α-cristobalite SiO2(101) with 2.4 –O–Si(CH₃)₃ and 2.4 OH per nm², recoil ejection of Si(CH3)3 from the surface, COM kick to Si(CH3)3 along the outward normal, E_recoil = 9.128 eV, 1 Si-O bond to slab, group's Si at depth 2.25 Å from topmost atom, A_cell = 1.63 nm², T = 0 K, one run; r²SCAN molecular dynamics; force pulling the Si(CH3)3 fragment back toward the surface at 11.8 fs 4.24 eV/Å; force pulling the Si(CH3)3 fragment back toward the surface at 23.8 fs 3.84 eV/Å; force pulling the Si(CH3)3 fragment back toward the surface at 37.3 fs 2.91 eV/Å; force pulling the Si(CH3)3 fragment back toward the surface at 55.3 fs 1.79 eV/Å; force pulling the Si(CH3)3 fragment back toward the surface at 74.8 fs 0.98 eV/Å; force pulling the Si(CH3)3 fragment back toward the surface at 98.8 fs 0.44 eV/Å